DFT results

When BaAu2Bi4 (P42/mnm) is calculated with r2SCAN+rVV10, the spectral reflectance R(λ) at 450 nm is 58 %, the spectral reflectance R(λ) at 550 nm is 61 %, the spectral reflectance R(λ) at 633 nm is 59 % and the spectral reflectance R(λ) at 650 nm is 59 %.

We ran r2SCAN+U on Cu3MgNi4O12 (Im-3, cubic) and found that its spectral reflectance R(λ) at 450 nm is 35 %, its spectral reflectance R(λ) at 550 nm is 29 %, its spectral reflectance R(λ) at 633 nm is 34 % and its spectral reflectance R(λ) at 650 nm is 35 %.

When TiWIr6 (P4/mmm, tetragonal) is calculated with r²SCAN, the spectral reflectance R(λ) at 450 nm is 65 %, the spectral reflectance R(λ) at 550 nm is 64 %, the spectral reflectance R(λ) at 633 nm is 64 % and the spectral reflectance R(λ) at 650 nm is 63 %.

We ran r²SCAN on Zr7Pt3 (P63mc, hexagonal) and found that its spectral reflectance R(λ) at 450 nm is 51 %, its spectral reflectance R(λ) at 550 nm is 55 %, its spectral reflectance R(λ) at 633 nm is 59 % and its spectral reflectance R(λ) at 650 nm is 59 %.

When CaMg11Al (C2/m, monoclinic) is calculated with r²SCAN, the spectral reflectance R(λ) at 450 nm is 85 %, the spectral reflectance R(λ) at 550 nm is 84 %, the spectral reflectance R(λ) at 633 nm is 84 % and the spectral reflectance R(λ) at 650 nm is 84 %.

When Zr3Al (Pm-3n) is calculated with r²SCAN, the spectral reflectance R(λ) at 450 nm is 64 %, the spectral reflectance R(λ) at 550 nm is 59 %, the spectral reflectance R(λ) at 633 nm is 64 % and the spectral reflectance R(λ) at 650 nm is 63 %.

When C36 TaZn2 is calculated with r²SCAN, the spectral reflectance R(λ) at 450 nm is 45 %, the spectral reflectance R(λ) at 550 nm is 49 %, the spectral reflectance R(λ) at 633 nm is 54 % and the spectral reflectance R(λ) at 650 nm is 55 %.

When La5NS4 (R-3m, rhombohedral) is calculated with r²SCAN, the spectral reflectance R(λ) at 450 nm is 17 %, the spectral reflectance R(λ) at 550 nm is 11 %, the spectral reflectance R(λ) at 633 nm is 43 % and the spectral reflectance R(λ) at 650 nm is 52 %.

When Ni2IrAu (P4/mmm, tetragonal) is calculated with r²SCAN, the spectral reflectance R(λ) at 450 nm is 63 %, the spectral reflectance R(λ) at 550 nm is 69 %, the spectral reflectance R(λ) at 633 nm is 74 % and the spectral reflectance R(λ) at 650 nm is 74 %.

We ran r²SCAN on CrCoRuGa (F-43m, cubic) and found that its spectral reflectance R(λ) at 450 nm is 54 %, its spectral reflectance R(λ) at 550 nm is 59 %, its spectral reflectance R(λ) at 633 nm is 56 % and its spectral reflectance R(λ) at 650 nm is 56 %.

We ran r²SCAN on LaY4Se5 (C2/m) and found that its spectral reflectance R(λ) at 450 nm is 17 %, its spectral reflectance R(λ) at 550 nm is 49 %, its spectral reflectance R(λ) at 633 nm is 66 % and its spectral reflectance R(λ) at 650 nm is 69 %.

When TiGe (Cmcm) is calculated with r²SCAN, the spectral reflectance R(λ) at 450 nm is 40 %, the spectral reflectance R(λ) at 550 nm is 46 %, the spectral reflectance R(λ) at 633 nm is 53 % and the spectral reflectance R(λ) at 650 nm is 54 %.

We ran r²SCAN on Sc3RuPd2Ga3 (P-62m) and found that its spectral reflectance R(λ) at 450 nm is 48 %, its spectral reflectance R(λ) at 550 nm is 46 %, its spectral reflectance R(λ) at 633 nm is 45 % and its spectral reflectance R(λ) at 650 nm is 44 %.

When LaZrIn2 (P4/mmm) is calculated with r²SCAN, the spectral reflectance R(λ) at 450 nm is 48 %, the spectral reflectance R(λ) at 550 nm is 54 %, the spectral reflectance R(λ) at 633 nm is 56 % and the spectral reflectance R(λ) at 650 nm is 56 %.

We ran r²SCAN on FrAu (Cmcm, orthorhombic) and found that its spectral reflectance R(λ) at 450 nm is 30 %, its spectral reflectance R(λ) at 550 nm is 29 %, its spectral reflectance R(λ) at 633 nm is 29 % and its spectral reflectance R(λ) at 650 nm is 29 %.

We ran r²SCAN on Sc5As4P (I4/m) and found that its spectral reflectance R(λ) at 450 nm is 40 %, its spectral reflectance R(λ) at 550 nm is 42 %, its spectral reflectance R(λ) at 633 nm is 43 % and its spectral reflectance R(λ) at 650 nm is 43 %.